Calculated properties

chlorinated monoclinic HfO2(-111), with 9.2 Cl per nm², ligand transfer Cl* + CH3COOH → CH3COO* + HCl, which hands CH3COO to a top Hf atom (originally bonded to 4 O and 3 Cl), 1.31 nm² cell
functional: r2SCAN+rVV10
remark: includes the strain of a crowded layer
zero-point correction to the activation barrier (from the adsorbed state): -0.11 eV
zero-point correction to the transition-state energy (relative to the separated reactants): -0.06 eV
zero-point correction to the adsorption energy before reaction: 0.05 eV

4H-SiC(0001), with one OH on each top Si atom, after replacing 12.2 OH per nm² by F, 0.98 nm² cell
functional: r2SCAN+rVV10
remark: a rebuilt layer, which a real surface needn't reach; on the hexagonally stacked one of this polytype's two terraces; the starting surface has a lower form
mean Bader charge (added F bonded to 1 Si): -0.86 e
mean F-Si bond length (added F bonded to 1 Si): 1.581 Å

SrTiO<sub>3</sub> with the perovskite structure, (001) film clamped to the lattice of BaSnO3, space group Ima2, pseudocubic axes a ≤ b
functional: LDA
remark: not checked against measurements
lattice constant a: 4.085 Å
lattice constant b: 4.085 Å
lattice constant c: 3.692 Å
volume per formula unit: 61.60 Å³
mean bond angle at the anions that join octahedra: 162.6 degrees

cubic diamond (C), substitutional Pd (Pd<sub>C</sub>), charge -1, 3 unpaired electrons, no free-carrier scattering, 1e20 defects/cm³
functional: PBEsol (partly with r2SCAN force constants) + T-matrix and Boltzmann transport
remark: the same calculation in r2SCAN missed its lab check on dopants that give free carriers; leaves out scattering by the defect's spin or reorientation; from a small supercell, whose images affect the defect strongly
mean phonon-defect scattering rate from the force-constant change alone (4 THz): 0.26 ns⁻¹
mean phonon-defect scattering rate from the force-constant change alone (6 THz): 1.4 ns⁻¹
mean phonon-defect scattering rate from the force-constant change alone (8 THz): 5.5 ns⁻¹
mean phonon-defect scattering rate from the force-constant change alone (12 THz): 160 ns⁻¹
mean phonon-defect scattering rate from the force-constant change alone (16 THz): 140 ns⁻¹
mean phonon-defect scattering rate from the force-constant change alone (24 THz): 100 ns⁻¹